Calculations on Th2SCl2 (R-3m) with r²SCAN+rVV10 yield a net magnetic moment μ of 0.00 μB/atom.
Calculations on CuISb (No. 166) with optB88-vdW yield a net magnetic moment μ of 0.00 μB/atom.
With r²SCAN+rVV10, we obtain for Cl2Cs4Se (No. 65) a net magnetic moment μ of 0.00 μB/atom.
With r²SCAN+rVV10, we obtain for Pb4Te3S (R-3m) a net magnetic moment μ of 0.00 μB/atom.
With r²SCAN+rVV10, we obtain for Sb4Se5S (P21) a net magnetic moment μ of 0.00 μB/atom.
With r²SCAN+rVV10, we obtain for TlPb6Bi3 (R-3m) a net magnetic moment μ of 0.00 μB/atom.
With r²SCAN+rVV10, we obtain for ordered KCdWTe2Br1.5Cl1.5 (No. 146) a net magnetic moment μ of 0.00 μB/atom.
Calculations on Hf2O3Ti (No. 189) with r²SCAN yield a net magnetic moment μ of 0.00 μB/atom.